| compound | space group | case | theory | remark | ordinary weak-field Hall coefficient at 295 K (negative if electron-like) (averaged over directions) [×10⁻¹⁰ m³/C] |
|---|---|---|---|---|---|
| Ta4Pd3Te16 | C2/m | r2SCAN structure, axes b < c < a | PBEsol + Boltzmann transport with a constant relaxation time | the same calculation in r2SCAN missed its lab check on Hall coefficients for a constant mean free path; without dispersion, so weakly bound layers or chains may lie too far apart; the mean Hall coefficient's sign depends on the scattering that is assumed; may not be converged; so anisotropic that a polycrystal's value can lie far from the mean | -1.21 |